Computed values

r²SCAN run on reduced-density amorphous InGaZnO4 (ρ = 5.24 g cm⁻³), O atom (bonded to 2 Ga and 1 Zn; 2.94 Å from the defect) at an O vacancy holding one H (charge -1; as H on metal; the missing O was bonded to 2 Ga and 1 Zn; nearest metals Ga at 1.8 Å, Zn at 2.0 Å, Ga at 2.8 Å, Zn at 3.1 Å and Zn at 3.6 Å) (remark: not checked against measurements; a learned potential made the glass; it may ionize in a larger cell; metals trap two of the electrons, and in HSE06 such forms are almost never as stable as charge +1; without the cell's charged background, about 0.2 eV higher per unit of positive charge; with the core hole its sign may differ) finished: initial-state O 1s binding-energy shift (relative to its element's mean in the defect-free film) = -0.06 eV, initial-state O 1s binding-energy shift (relative to the same atom without the defect) = -0.05 eV
HSE06 on r2SCAN geometries run on amorphous indium gallium zinc oxide with an atomic ratio of In:Ga:Zn = 2:2:1, O atom (bonded to 1 Ga and 3 Zn at 1.84 to 2.03 Å), defect-free quenched configuration #4 (remark: such values missed their lab check; a learned potential made the glass) finished: quadrupole coupling C_Q of ¹⁷O = -2.40 MHz
r²SCAN run on tungsten silicide (WSi2) in I4/mmm, substitutional Ti on the W site at a stacking fault on the (110) plane, R = 1/4[1-11] finished: Bader charge of Ti (on the site nearest the fault plane) = 1.18 e, distance from Ti to its nearest atom (on the site nearest the fault plane) = 2.553 Å, Bader charge of Ti (far from the fault) = 1.17 e, distance from Ti to its nearest atom (far from the fault) = 2.578 Å, relaxation volume (far from the fault) = 1.1 Å³
r²SCAN run on amorphous indium gallium zinc oxide with an atomic ratio of In:Ga:Zn = 4:2:3, O atom (bonded to 1 Ga and 2 Zn; to 1 In, 1 Ga and 1 Zn without the defect; 2.73 Å from the defect) at an O vacancy (charge +2; the missing O was bonded to 2 In, 1 Ga and 1 Zn; nearest metals Zn at 2.0 Å, In at 2.2 Å, Ga at 2.3 Å, In at 2.6 Å and Zn at 3.1 Å) (remark: such values missed their lab check; a learned potential made the glass) finished: quadrupole coupling C_Q of ¹⁷O = 4.56 MHz, field-gradient asymmetry η = 0.55